{"compound": "Ni4Ga3Ge4", "space_group": "R-3m", "system": "temperature: 1200", "method": "PET-MAD, by classical dynamics", "average linear CTE (300–1200 K, MD with a universal MLIP) [10⁻⁶/K]": 18.6}
{"compound": "MgNiPt5Au3", "space_group": "C2/m", "method": "r2SCAN", "bulk modulus [GPa]": 189}
{"compound": "KSr7Ir4Ta4O24", "space_group": "P1, No. 1", "method": "r2SCAN", "average volume per atom [Å3/atom]": 12.6}
{"compound": "LiMgPtGa", "space_group": "P-3m1, No. 164", "method": "r²SCAN+rVV10", "bulk modulus [GPa]": 74}
{"compound": "tin(II) tetraborate (SnB4O7)", "space_group": "P2/c, No. 13", "method": "HSE06", "theoretical smallest direct gap [eV]": 4.14}
{"compound": "Sn3Nb7O20", "space_group": "C2/c, No. 15", "system": "neutral vacancy on the O sublattice, O-rich", "method": "r2SCAN", "formation energy E_f [eV]": 4.92}
{"compound": "NaDyO2", "space_group": "C2/c", "method": "HSE06", "remark": "4f levels left out", "theoretical smallest direct gap [eV]": 5.89}
{"compound": "BaSc5Ru4", "space_group": "P4/nmm", "method": "r2SCAN", "remark": "the magnetic order is undecided", "maximum local moment m_max [μ_B]": 0.09, "magnetic polarization J [T]": 0.01, "Fermi-level spin polarization magnitude [%]": 3}
{"compound": "Zr10N11", "space_group": "P-3m1", "method": "r2SCAN", "average volume per atom [Å3/atom]": 12.2}
{"compound": "Mg2HfTiN4", "space_group": "C2", "method": "r²SCAN+rVV10", "mass density [g/cm^3]": 6.54, "E_compound − E_competing phases [meV/atom]": 25, "E_coh [eV/atom]": 5.96}
{"compound": "Al2WN4", "space_group": "R-3, No. 148", "method": "r²SCAN+rVV10", "mass density [g/cm^3]": 5.38, "E_compound − E_competing phases [meV/atom]": 80, "E_coh [eV/atom]": 6.11}
{"compound": "Ba3ZnO4", "space_group": "R-3c", "method": "r2SCAN", "theoretical band-gap energy [eV]": 2.52}